Calculated properties

1. a-InGaZnO4 (cooling rate 270 K/ps), Ga atom (neighbours O at 1.82, 1.92, 1.95, 2.00 and 2.02 Å; nearest metal Ga at 2.78 Å; 6.78 Å from the defect) at an O vacancy holding one H (charge 0; as H on metal; the missing O was bonded to 2 In, 1 Ga and 1 Zn; nearest metals Ga at 1.8 Å, Zn at 2.0 Å, In at 2.3 Å, In at 3.6 Å and In at 3.7 Å): HSE06 on r2SCAN geometries (remark: a learned potential made the glass; this form is never the stable one in HSE06) l = 0 component of the spin population in the atom's PAW augmentation sphere 0.004 electrons, p component of the local spin magnetization in the PAW sphere 0.004 electrons, d-orbital spin population in the atom's PAW sphere 0.001 electrons